Relaxed structures from a DFT study of Zn on Hf's site near the interface of amorphous HfO2 on amorphous In3GaZn2O8

They can include metastable forms and reference structures, such as a clean host or a free molecule. Learned potentials proposed many of the starting structures, and made any amorphous part.

A periodic cell (Ga10Hf39In30O160Zn21, charge -1, net moment 1 μB), relaxed in HSE06:
260
Lattice="11 0 0 0 11 0 0 0 26.6804" pbc="T T T"
O 8.026 1.409 0.01
O 6.078 8.38 0.017
In 1.725 9.293 0.281
O 4.373 5.87 0.361
O 5.002 0.261 0.703
Ga 0.846 4.133 0.731
O 3.497 8.371 0.757
O 10.496 5.432 0.925
In 9.74 1.898 1.031
O 0.416 7.821 1.127
Zn 4.795 2.13 1.172
O 7.077 5.311 1.38
Zn 6.886 7.342 1.443
Zn 7.014 0.684 1.498
O 8.841 7.413 1.599
In 9.582 9.444 1.733
O 7.239 9.703 1.675
O 0.605 2.654 1.919
O 0.662 10.256 1.902
In 1.872 0.963 1.971
O 1.94 5.127 1.952
In 4.889 9.592 2.01
In 3.645 6.61 2.126
O 9.123 0.39 2.414
Zn 5.94 4.224 2.439
In 8.904 5.272 2.364
Ga 0.711 6.495 2.407
O 6.348 2.363 2.468
O 3.442 2.226 2.551
O 9.153 3.209 2.827
O 5.373 7.652 2.804
O 3.067 10.441 2.949
Zn 2.975 3.929 3.313
O 2.087 7.387 3.298
O 4.587 5.088 3.445
O 5.703 10.762 3.612
O 10.48 5.988 3.664
In 1.487 9.28 3.698
Zn 4.17 0.873 3.888
Zn 7.639 2.287 3.892
O 10.223 9.114 3.864
In 10.963 3.38 4.038
O 7.872 5.648 4.233
O 0.599 1.299 4.296
In 9.879 0.127 4.462
In 9.187 7.416 4.647
In 5.727 6.612 4.689
O 1.793 4.049 4.788
O 7.241 8.11 4.935
O 7.99 0.677 4.978
In 6.584 9.971 5.303
O 3.394 1.334 5.543
O 7.03 3.083 5.645
O 9.783 3.703 5.68
O 3.782 6.92 5.697
Ga 8.062 4.635 5.827
O 1.797 9.329 5.754
In 1.46 1.077 6.255
In 2.563 5.283 6.258
O 6.279 5.498 6.343
O 4.692 9.714 6.354
O 10.583 0.014 6.51
O 9.876 7.884 6.54
Ga 3.301 8.488 6.522
Zn 5.477 3.591 6.848
Ga 4.206 0.41 6.926
In 7.588 1.435 6.942
Zn 0.253 9.162 6.965
O 7.379 10.372 7.212
O 5.525 1.577 7.399
O 3.809 4.254 7.494
O 8.747 5.288 7.463
O 0.984 5.494 7.524
In 10.536 3.956 7.682
O 2.689 0.273 7.936
O 0.801 2.22 7.923
Ga 9.119 7.017 7.928
O 9.035 2.295 8.083
Zn 6.372 6.02 8.167
O 2.779 8.098 8.251
In 10.256 0.56 8.561
O 7.513 7.54 8.739
O 6.31 4.063 8.811
O 0.432 9.749 8.857
Zn 1.445 6.715 8.997
In 6.991 9.641 9.078
Zn 2.105 1.898 9.348
O 10.368 7.001 9.289
Zn 5.396 1.31 9.408
In 4.287 4.449 9.534
In 2.579 9.762 9.531
O 4.983 10.381 9.587
O 8.995 10.023 9.738
O 7.256 1.252 9.752
In 7.991 3.338 9.76
O 10.006 4.212 9.798
O 5.255 6.399 9.83
O 3.957 2.441 9.886
O 2.648 5.639 10.249
Ga 10.463 8.782 10.251
O 10.393 1.174 10.52
O 1.291 8.022 10.697
O 2.293 0.42 10.751
Ga 9.775 5.881 10.777
In 6.988 7.034 10.979
In 3.774 7.153 11.141
O 1.626 2.939 11.176
O 7.986 5.244 11.171
O 6.613 9.048 11.153
In 8.492 0.559 11.254
O 9.135 7.638 11.33
O 3.547 9.117 11.546
Ga 5.138 10.11 11.544
In 10.592 3.001 11.586
Zn 0.728 0.359 11.839
O 8.5 2.684 11.782
In 3.544 1.897 11.918
O 4.032 4.042 12.113
In 2.019 4.755 12.095
O 10.777 9.663 12.078
O 5.404 0.862 12.233
O 10.86 5.21 12.159
O 5.401 6.723 12.552
In 1.315 8.307 12.768
Zn 8.034 4.192 12.914
O 8.045 10.674 13.031
O 2.587 6.569 13.146
In 9.112 8.775 13.086
O 10.827 1.488 13.162
Ga 4.963 5.07 13.278
O 2.627 0.997 13.57
O 5.205 9.838 13.676
O 6.383 4.075 13.811
O 10.697 7.471 13.848
O 1.228 3.904 13.937
Zn 5.869 8.029 13.985
O 7.729 7.726 14.109
Hf 6.359 0.401 14.22
Zn 3.375 10.359 14.337
O 9.2 4.572 14.414
Hf 10.973 5.558 14.356
O 2.246 8.759 14.615
Zn 9.804 0.709 14.713
Hf 1.201 2.011 14.689
O 4.318 5.29 15.012
O 5.221 1.917 15.115
Hf 3.127 6.996 15.329
O 8.084 0.444 15.395
O 0.509 10.933 15.4
Zn 8.303 6.711 15.581
O 10.454 2.422 15.661
O 4.896 7.96 15.681
Hf 5.825 3.893 15.789
O 1.494 5.88 15.785
O 2.476 2.352 16.234
O 10.024 5.941 16.237
O 5.869 10.756 16.186
O 3.137 10.699 16.297
O 7.495 2.808 16.395
Hf 9.276 3.849 16.438
O 6.961 5.448 16.39
Hf 1.388 9.729 16.705
Hf 4.356 1.197 16.864
O 7.664 7.937 17.066
O 2.444 7.814 17.2
Hf 5.831 8.923 17.2
Hf 7.812 0.92 17.324
O 4.654 3.39 17.351
O 10.805 8.283 17.395
O 0.178 4.112 17.582
Hf 0.674 6.405 17.614
O 9.498 10.695 17.682
Hf 2.066 3.32 17.909
O 9.281 2.096 18.222
O 8.676 4.666 18.208
O 5.974 1.278 18.338
Hf 7.121 6.022 18.352
Hf 9.064 8.814 18.36
O 5.346 7.404 18.456
O 4.528 9.899 18.532
O 7.24 10.028 18.502
O 1.313 10.677 18.493
O 3.393 1.882 18.696
O 2.217 5.192 18.696
O 0.936 2.154 19.128
Hf 10.521 0.58 19.233
O 6 4.814 19.309
Hf 10.098 3.688 19.429
Hf 5.272 3.007 19.477
O 10.757 5.9 19.492
O 8.404 7.181 19.477
Hf 3.707 8.174 19.488
O 1.609 7.76 19.797
O 10.052 9.491 20.018
Hf 5.92 10.717 20.018
Hf 2.522 0.72 20.141
O 6.863 2.475 20.534
Hf 1.595 5.797 20.64
O 3.694 6.52 20.649
O 4.551 1.048 20.749
O 9.861 1.961 20.673
O 8.748 4.51 20.712
O 2.767 9.773 20.8
O 5.1 9.037 20.927
O 0.651 0.214 21.019
O 0.511 4.016 21.044
Hf 9.387 6.338 21.125
O 4.329 3.692 21.175
Hf 0.759 9.102 21.224
O 7.396 10.636 21.295
O 2.33 1.931 21.774
O 0.189 7 21.875
Hf 7.571 3.484 22.031
O 8.132 7.603 22.029
Hf 0.302 2.161 22.117
Hf 4.437 5.505 22.262
O 6.46 5.197 22.404
O 2.307 5.665 22.556
Hf 8.288 9.527 22.585
Hf 4.212 2.156 22.694
Hf 3.962 9.193 22.661
O 10.305 9.374 22.819
O 2.023 8.614 22.866
O 8.955 5.396 23.041
O 4.349 0.075 23.18
O 9.093 2.623 23.197
O 6.278 2.324 23.263
O 4.778 7.388 23.256
O 0.629 0.703 23.743
O 4.096 4.064 23.673
O 0.557 3.284 23.824
Hf 7.329 6.594 23.754
Hf 1.399 6.913 23.835
O 7.224 8.632 24.058
O 8.705 10.979 24.094
Hf 9.817 4.227 24.497
O 3.28 1.819 24.602
Hf 7.62 1.645 24.697
Hf 10.507 10.288 24.711
O 10.983 5.958 24.918
O 3.848 9.267 24.891
O 5.803 5.891 25.017
O 6.256 0.211 25.125
O 2.865 6.391 25.077
O 8.018 3.637 25.208
Hf 1.237 1.913 25.271
O 0.607 8.548 25.263
Hf 4.261 0.171 25.356
O 8.445 6.373 25.448
Hf 3.855 4.452 25.618
Hf 4.575 7.469 25.642
Zn 7.311 9.602 25.768
O 10.876 0.618 26.204
O 10.639 3.182 26.185
O 9.287 9.198 26.23
O 2.211 3.553 26.302
Zn 6.81 4.677 26.253
O 5.252 3.31 26.443
Hf 10.039 7.17 26.354
O 2.411 0.332 26.543

A periodic cell (Ga10Hf39In30O160Zn21, charge -2), relaxed in HSE06:
260
Lattice="11 0 0 0 11 0 0 0 26.6804" pbc="T T T"
O 7.981 1.456 0.073
In 1.728 9.241 0.278
O 4.318 5.791 0.354
O 4.838 0.205 0.657
Ga 0.861 4.12 0.743
O 3.509 8.34 0.747
O 10.495 5.399 0.948
In 9.746 1.931 1.016
O 0.487 7.731 1.087
Zn 4.897 2.046 1.165
O 7.084 5.293 1.381
Zn 6.919 7.352 1.41
O 7.282 9.768 1.432
O 8.866 7.407 1.625
Zn 7.175 0.656 1.734
In 9.445 9.502 1.73
In 1.907 0.925 1.883
O 0.62 2.621 1.911
In 5.02 9.572 1.942
O 0.638 10.227 1.866
O 1.946 5.093 1.979
In 3.659 6.609 2.112
Zn 5.924 4.208 2.406
In 8.907 5.282 2.374
Ga 0.73 6.47 2.419
O 9.19 0.479 2.463
O 3.467 2.199 2.509
O 6.368 2.351 2.517
O 5.405 7.639 2.794
O 9.172 3.238 2.855
O 3.069 10.415 2.908
Zn 2.998 3.89 3.292
O 2.102 7.37 3.314
O 4.596 5.08 3.446
O 5.712 10.758 3.598
O 10.493 5.993 3.685
In 1.483 9.274 3.654
Zn 4.145 0.83 3.853
Zn 7.683 2.342 3.929
O 10.206 9.136 3.855
In 10.983 3.389 4.037
O 0.598 1.329 4.34
O 7.883 5.661 4.25
In 9.898 0.142 4.479
In 9.199 7.435 4.635
In 5.746 6.606 4.672
O 1.822 4.033 4.786
O 7.997 0.688 4.989
O 7.25 8.114 4.953
In 6.589 9.978 5.288
O 3.406 1.326 5.526
O 7.052 3.099 5.676
O 9.8 3.723 5.69
O 3.802 6.918 5.701
O 1.797 9.322 5.729
Ga 8.08 4.654 5.841
In 2.575 5.286 6.237
In 1.472 1.098 6.257
O 6.285 5.507 6.349
O 4.698 9.714 6.354
O 10.594 0.015 6.53
O 9.885 7.89 6.542
Ga 3.3 8.491 6.5
Zn 5.485 3.602 6.845
Ga 4.214 0.412 6.909
In 7.592 1.433 6.951
Zn 0.27 9.165 6.958
O 7.374 10.371 7.212
O 5.526 1.582 7.402
O 3.812 4.254 7.49
O 8.751 5.294 7.486
O 1.001 5.495 7.52
In 10.546 3.964 7.685
O 2.702 0.284 7.933
O 0.807 2.228 7.934
Ga 9.122 7.028 7.928
O 9.04 2.297 8.091
Zn 6.372 6.031 8.166
O 2.779 8.106 8.238
In 10.267 0.562 8.565
O 7.516 7.545 8.746
O 6.311 4.07 8.82
O 0.443 9.748 8.864
Zn 1.453 6.72 8.987
In 6.993 9.645 9.078
O 10.373 7.003 9.29
Zn 5.393 1.311 9.403
Zn 2.112 1.901 9.35
In 4.287 4.453 9.526
In 2.593 9.769 9.521
O 4.982 10.383 9.592
O 9.001 10.023 9.738
O 7.254 1.247 9.753
In 7.995 3.34 9.757
O 10.011 4.213 9.803
O 5.253 6.406 9.83
O 3.96 2.446 9.892
O 2.649 5.635 10.248
Ga 10.47 8.783 10.25
O 10.395 1.173 10.524
O 2.296 0.421 10.749
O 1.296 8.011 10.7
Ga 9.776 5.883 10.777
In 6.987 7.036 10.98
In 3.767 7.153 11.142
O 1.624 2.938 11.18
O 7.986 5.247 11.174
O 6.615 9.051 11.154
In 8.493 0.557 11.254
O 9.136 7.64 11.33
O 3.549 9.118 11.542
Ga 5.138 10.111 11.547
In 10.589 3.001 11.591
Zn 0.732 0.359 11.842
O 8.496 2.684 11.779
In 3.543 1.899 11.922
O 4.025 4.041 12.122
In 2.015 4.755 12.097
O 10.779 9.662 12.077
O 5.402 0.864 12.235
O 10.858 5.212 12.161
O 5.397 6.724 12.552
In 1.31 8.301 12.769
Zn 8.027 4.19 12.915
O 8.046 10.673 13.031
O 2.586 6.566 13.143
In 9.109 8.774 13.086
O 10.82 1.485 13.161
Ga 4.956 5.073 13.283
O 2.617 0.992 13.566
O 5.201 9.837 13.674
O 6.375 4.074 13.811
O 10.69 7.468 13.849
O 1.219 3.901 13.938
Zn 5.864 8.028 13.989
O 7.724 7.719 14.102
Hf 6.351 0.404 14.226
Zn 3.37 10.357 14.339
O 9.194 4.561 14.414
Hf 10.963 5.554 14.362
O 2.244 8.755 14.608
Zn 9.795 0.706 14.714
Hf 1.193 2.007 14.693
O 4.307 5.291 15.014
O 5.207 1.913 15.113
Hf 3.115 6.996 15.335
O 8.073 0.45 15.392
O 0.499 10.927 15.393
Zn 8.29 6.711 15.587
O 10.448 2.418 15.659
O 4.885 7.962 15.679
Hf 5.814 3.891 15.793
O 1.48 5.882 15.787
O 2.462 2.352 16.236
O 10.009 5.936 16.236
O 5.861 10.754 16.186
O 3.125 10.699 16.293
O 7.481 2.807 16.389
Hf 9.267 3.843 16.446
O 6.941 5.452 16.387
Hf 1.375 9.725 16.709
Hf 4.345 1.194 16.873
O 7.65 7.938 17.062
O 2.433 7.817 17.197
Hf 5.815 8.923 17.208
Hf 7.798 0.919 17.327
O 4.643 3.38 17.345
O 10.79 8.281 17.388
O 0.162 4.111 17.584
Hf 0.655 6.401 17.627
O 9.478 10.694 17.675
Hf 2.052 3.317 17.916
O 9.266 2.102 18.206
O 8.655 4.669 18.205
O 5.966 1.273 18.34
Hf 7.102 6.025 18.354
O 5.329 7.4 18.45
Hf 9.05 8.813 18.363
O 4.513 9.895 18.528
O 7.226 10.023 18.511
O 1.298 10.677 18.48
O 3.382 1.877 18.695
O 2.198 5.194 18.691
O 0.925 2.147 19.12
Hf 10.509 0.579 19.228
O 5.977 4.812 19.291
Hf 10.073 3.694 19.441
Hf 5.27 3 19.487
O 10.725 5.899 19.489
O 8.371 7.191 19.486
Hf 3.682 8.166 19.492
O 1.583 7.755 19.787
O 10.047 9.494 19.998
Hf 5.904 10.697 20.035
Hf 2.505 0.722 20.149
O 6.858 2.487 20.545
Hf 1.567 5.795 20.643
O 3.677 6.516 20.647
O 4.541 1.04 20.742
O 9.843 1.954 20.654
O 8.724 4.513 20.719
O 2.741 9.769 20.788
O 5.072 9.02 20.92
O 0.63 0.21 21.013
O 0.494 4.008 21.033
Hf 9.339 6.348 21.15
O 4.315 3.683 21.163
Hf 0.731 9.098 21.228
O 7.349 10.61 21.34
O 2.312 1.923 21.775
O 0.155 6.995 21.867
Hf 0.263 2.153 22.13
Hf 7.558 3.482 22.068
O 8.085 7.611 22.062
Hf 4.425 5.491 22.267
O 6.446 5.198 22.398
O 2.285 5.659 22.538
Hf 4.202 2.142 22.692
Hf 3.932 9.173 22.662
Hf 8.243 9.527 22.663
O 2 8.589 22.842
O 10.269 9.376 22.821
O 8.924 5.407 23.051
O 4.322 0.053 23.161
O 9.136 2.642 23.158
O 6.27 2.299 23.267
O 4.771 7.377 23.257
O 4.067 4.035 23.645
O 0.615 0.697 23.732
O 0.565 3.291 23.818
Hf 7.301 6.597 23.808
Hf 1.375 6.894 23.843
O 8.703 0.006 24.122
O 7.256 8.628 24.162
Hf 9.803 4.219 24.491
O 3.279 1.821 24.6
Hf 10.498 10.276 24.73
Hf 7.574 1.602 24.765
O 10.949 5.956 24.908
O 3.8 9.229 24.869
O 5.746 5.8 24.976
O 2.813 6.297 25.057
O 6.22 0.183 25.15
O 7.998 3.617 25.165
O 0.631 8.533 25.234
Hf 4.213 0.138 25.343
Hf 1.214 1.912 25.26
O 8.427 6.318 25.489
Hf 3.871 4.374 25.614
Hf 4.512 7.406 25.611
Zn 7.241 9.583 26.004
O 10.815 0.65 26.185
O 10.637 3.204 26.175
Zn 6.827 4.676 26.245
O 9.348 9.162 26.229
O 2.214 3.505 26.321
O 5.29 3.26 26.439
Hf 10.046 7.161 26.374
O 2.326 0.294 26.463
O 6.031 8.141 26.602

A periodic cell (Ga10Hf39In30O160Zn21, charge +2), relaxed in HSE06:
260
Lattice="11 0 0 0 11 0 0 0 26.6804" pbc="T T T"
In 1.717 9.266 0.227
O 5.171 0.341 0.276
O 7.867 1.35 0.269
O 4.412 5.811 0.373
O 6.095 8.521 0.389
Ga 0.872 4.135 0.709
O 3.467 8.305 0.706
O 10.448 5.471 0.862
In 9.743 1.855 1.032
O 0.327 7.826 1.144
Zn 5.064 2.309 1.153
O 7.079 5.333 1.477
Zn 6.87 7.303 1.726
In 9.854 9.352 1.82
O 0.615 2.672 1.916
In 4.837 9.462 1.913
O 0.851 10.246 1.914
O 1.908 5.11 1.956
Zn 7.244 0.706 2.052
In 3.665 6.485 2.142
In 1.861 1.02 2.244
O 8.704 7.598 2.288
O 9.168 0.242 2.421
O 3.56 2.211 2.391
In 8.942 5.236 2.367
Ga 0.725 6.496 2.426
O 6.284 2.387 2.752
O 9.178 3.144 2.796
Zn 6.217 4.332 2.939
O 5.284 7.637 2.92
O 3.263 10.47 2.923
O 2.12 7.386 3.242
O 6.01 10.664 3.211
Zn 3.072 3.828 3.352
O 4.565 5.07 3.54
Zn 4.494 0.944 3.738
O 10.502 5.897 3.671
In 1.677 9.286 3.753
O 10.452 9.156 3.936
In 0.013 3.432 4.035
Zn 7.817 2.428 4.086
O 7.693 5.366 4.137
O 0.718 1.27 4.217
In 9.957 0.126 4.518
In 9.217 7.483 4.51
O 1.865 3.973 4.8
In 5.644 6.634 4.807
O 7.257 8.031 4.927
O 8.019 0.653 4.959
In 6.693 9.931 5.248
O 3.551 1.28 5.364
O 9.768 3.638 5.626
O 3.746 6.917 5.736
O 7.064 3.05 5.776
O 1.881 9.349 5.784
Ga 8.039 4.642 5.868
In 1.596 1.108 6.221
O 4.768 9.7 6.169
In 2.586 5.242 6.299
O 6.297 5.503 6.385
O 10.691 0.066 6.486
O 9.876 7.911 6.45
Ga 3.357 8.503 6.571
Ga 4.294 0.386 6.821
Zn 5.496 3.559 6.941
Zn 0.273 9.165 6.93
In 7.616 1.385 7.052
O 7.411 10.324 7.176
O 5.549 1.547 7.408
O 8.819 5.307 7.413
O 3.825 4.237 7.542
O 0.987 5.516 7.504
In 10.562 3.958 7.664
O 2.78 0.26 7.823
O 0.894 2.251 7.872
Ga 9.15 7.05 7.874
O 9.117 2.299 8.075
Zn 6.383 6.037 8.206
O 2.864 8.114 8.291
In 10.363 0.584 8.556
O 7.549 7.546 8.711
O 6.338 4.072 8.823
O 0.486 9.754 8.817
Zn 1.456 6.731 9.005
In 7.034 9.63 9.077
O 10.385 7.034 9.249
Zn 5.401 1.288 9.422
Zn 2.129 1.985 9.36
In 2.624 9.81 9.511
In 4.317 4.463 9.597
O 5.006 10.361 9.56
O 7.292 1.237 9.657
In 8.028 3.359 9.75
O 9.046 10.04 9.702
O 10.035 4.24 9.776
O 5.279 6.413 9.837
O 3.99 2.449 9.89
Ga 10.494 8.799 10.239
O 2.66 5.667 10.253
O 10.433 1.199 10.507
O 2.298 0.466 10.7
O 1.287 8.025 10.703
Ga 9.799 5.912 10.759
In 7.011 7.047 10.994
In 3.78 7.197 11.111
O 6.638 9.062 11.146
In 8.521 0.573 11.208
O 1.649 2.978 11.173
O 8.014 5.262 11.155
O 9.16 7.663 11.317
O 3.545 9.153 11.534
Ga 5.153 10.118 11.531
In 10.608 3.033 11.569
O 8.507 2.692 11.745
Zn 0.758 0.386 11.845
In 3.556 1.919 11.921
O 4.043 4.074 12.088
In 2.026 4.794 12.108
O 10.797 9.693 12.081
O 5.419 0.88 12.192
O 10.864 5.231 12.158
O 5.4 6.749 12.533
In 1.305 8.317 12.78
Zn 8.05 4.202 12.89
O 8.054 10.711 12.993
O 10.828 1.538 13.147
In 9.116 8.804 13.076
O 2.591 6.601 13.182
Ga 4.976 5.096 13.26
O 2.601 1.009 13.55
O 5.191 9.861 13.646
O 6.394 4.095 13.783
O 10.685 7.487 13.859
Zn 5.866 8.057 13.95
O 1.229 3.946 13.952
O 7.725 7.774 14.117
Hf 6.361 0.411 14.186
Zn 3.361 10.364 14.318
O 9.173 4.619 14.419
Hf 10.957 5.579 14.369
Zn 9.773 0.765 14.657
Hf 1.186 2.044 14.684
O 2.208 8.77 14.669
O 4.319 5.291 14.998
O 5.206 1.924 15.074
Hf 3.129 6.984 15.327
O 8.084 0.417 15.373
O 0.475 10.983 15.385
Zn 8.274 6.702 15.559
O 4.885 7.97 15.637
O 10.43 2.468 15.664
Hf 5.83 3.886 15.751
O 1.47 5.929 15.833
O 2.454 2.404 16.238
O 5.851 10.76 16.153
O 9.996 5.941 16.27
O 3.093 10.739 16.273
O 7.494 2.783 16.374
Hf 9.233 3.88 16.443
O 6.971 5.414 16.406
Hf 1.346 9.757 16.644
Hf 4.344 1.206 16.821
O 7.654 7.878 17.096
Hf 5.828 8.91 17.156
Hf 7.804 0.895 17.293
O 4.714 3.376 17.345
O 2.509 7.832 17.297
O 10.792 8.28 17.375
O 0.097 4.104 17.635
Hf 0.62 6.407 17.641
O 9.495 10.664 17.684
Hf 1.97 3.289 17.931
O 5.963 1.262 18.312
O 9.225 2.047 18.303
O 8.604 4.636 18.261
Hf 9.047 8.793 18.349
Hf 7.059 6.015 18.374
O 5.297 7.377 18.387
O 7.23 10.008 18.432
O 4.508 9.892 18.472
O 1.277 10.674 18.468
O 3.359 1.881 18.666
O 2.145 5.166 18.707
O 0.867 2.115 19.167
Hf 10.468 0.541 19.26
Hf 3.566 8.135 19.277
Hf 5.242 2.986 19.414
O 5.949 4.827 19.406
Hf 10.023 3.668 19.462
O 10.648 5.88 19.549
O 8.298 7.197 19.577
O 1.461 7.71 19.741
Hf 5.914 10.704 19.933
O 10.045 9.444 20.012
Hf 2.514 0.626 20.054
O 6.775 2.404 20.582
Hf 1.517 5.776 20.617
O 3.601 6.561 20.573
O 4.529 0.994 20.7
O 2.757 9.669 20.681
O 9.802 1.947 20.785
O 8.713 4.492 20.804
O 5.172 9.044 20.836
O 0.656 0.16 21.013
O 0.499 3.983 21.042
O 4.22 3.617 21.081
O 7.528 10.697 21.118
Hf 9.3 6.361 21.164
Hf 0.747 9.058 21.202
O 2.328 1.862 21.705
O 0.121 7.008 21.922
Hf 7.578 3.339 22.038
Hf 0.373 2.114 22.057
Hf 4.417 5.437 22.072
O 8.059 7.651 22.276
O 6.433 5.011 22.424
O 2.308 5.614 22.511
Hf 4.119 9.053 22.544
Hf 4.166 2.133 22.597
Hf 8.129 9.655 22.56
O 2.08 8.552 22.804
O 10.149 9.484 22.845
O 4.212 0.028 23.096
O 8.885 5.318 23.114
O 4.842 7.185 23.119
O 6.21 2.183 23.411
O 8.89 2.505 23.458
O 6.234 9.361 23.453
O 4.097 4.053 23.587
Hf 7.212 6.431 23.728
O 0.52 0.674 23.769
O 0.47 3.225 23.79
Hf 1.482 6.888 23.77
O 8.384 10.836 24.375
O 3.14 1.836 24.464
Hf 9.805 4.167 24.513
O 6.628 8.435 24.479
Hf 10.382 10.288 24.717
O 0.016 5.913 24.845
O 3.826 9.142 24.835
Hf 7.491 1.803 24.924
Hf 3.973 0.107 25.122
O 5.787 5.822 25.083
O 2.952 6.404 25.057
O 0.537 8.541 25.231
Hf 1.175 1.898 25.271
O 8.409 6.541 25.443
O 8.068 3.668 25.475
Hf 3.89 4.442 25.522
O 5.968 0.179 25.738
Hf 4.646 7.468 25.681
Zn 7.413 9.535 25.981
O 10.775 0.612 26.233
O 5.349 3.209 26.225
O 10.653 3.176 26.209
O 2.218 3.575 26.234
Hf 10.126 7.112 26.206
O 2.344 0.234 26.352
Zn 6.745 4.712 26.402
O 9.286 9.128 26.398
